Computed values

* Al2SeS, sheet: r2SCAN meta-GGA (remark: without LO-TO splitting) top zone-centre optical mode 480 cm^-1
* Cr3 O7 P1 (space group R3m): DFT (PBE) density 3.863 g/cc, mean nearest-neighbor separation 1.733 Å, cell length a 8.072 Å, c lattice constant 6.831 Å, average distance from the Cr site to its 4 nearest neighbors 1.917 Å
* Ge1 Si5 (space group I4̄m2), (110) in-plane biaxial strain of -0.5%: Tersoff (force field) lowest ω_opt(Γ) (< 0 if imaginary) 166.5 cm^-1
* Mo1 S3 Se1 W1 (space group R3m), (0001) in-plane biaxial strain of -3%: rev-vdW-DF2 mean atomic volume 17.7 Å³/atom
* Na1 Sb2 (space group Fd3̄m): SevenNet-0 (machine-learned potential) mean atomic volume 30.4 Å³/atom
* ordered MgS₀.₅Se₀.₅ (space group R3̄m): DFT (PBE) enthalpy of formation -1.32 eV per atom
* In3AlPAs3 (space group R3m), +0.75% biaxial strain in the (0001) plane: DFT-LDA cell length a 4.194 Å, c lattice constant 40.60 Å, density 5.052 g/cc, mean nearest-neighbor separation 2.522 Å, shortest P–neighbor distance in the first coordination shell 2.524 Å, distance from phosphorus to the furthest atom in its first coordination sphere 2.551 Å
* C4 Cr1 Ta1 Ti2 (space group Cmmm), [001] axis strained uniaxially by +2%: DFT (PBE) total magnetic moment per atom 0.00 μ_B/atom
* Cu1 Ni1 Ru2 (space group Pmmm): DFT (PBEsol) mean atomic volume 12.2 Å³/atom
* Al2W3 (space group C2/m): AM05 calculated E_gap 0.00 eV
* ordered Ge₁.₅Si₁.₅C (space group R3m): DFT (PBE) cell length a 3.544 Å, c lattice constant 35.94 Å, density 4.157 g/cc, mean nearest-neighbor separation 2.122 Å
* ordered W₀.₈Mo₀.₂N (space group P6̄m2): SCAN calculated E_gap 0.00 eV